First-principles data

V₅Au [Cmmm] by r2SCAN → cell volume per atom 13.8 Å³/atom
Mn₄Al₃Ge [P4/mmm] by AM05 (remark: doubtful: it includes the strain energy of another functional's geometry) → heat of formation -0.19 eV atom⁻¹
NbPt2 [Immm] by HSE06 (remark: without LO-TO splitting) → highest Γ-point phonon frequency 200 cm-1
MgAlPSe [R3m] by AFQMC → cohesive energy per atom 3.871 eV atom⁻¹
ScIn₂AlN₄ [R3m] by evGW0@r2SCAN → computed smallest direct gap 2.741 eV
Ba₂MgS₂Br₂ [I4/mmm], ε_biax = +2% in the (100) plane, all other strains zero by r2SCAN (remark: without LO-TO splitting) → highest Γ-point phonon frequency 362 cm-1
RuCoGa2 [P4/mmm], on the lattice of RuPtGa2 by r2SCAN → c-axis Drude plasma frequency 5.025 eV, orientationally averaged ρλ figure of merit 13.11 10⁻¹⁶ Ω m², in-plane ρλ product 14.52 10⁻¹⁶ Ω m², c-axis resistivity scaling figure of merit (ρ0λ) 10.97 10⁻¹⁶ Ω m²
B₄NAs₂Sb [I-42m], external pressure of 0.5 GPa by HSE06 → computed smallest direct gap 2.229 eV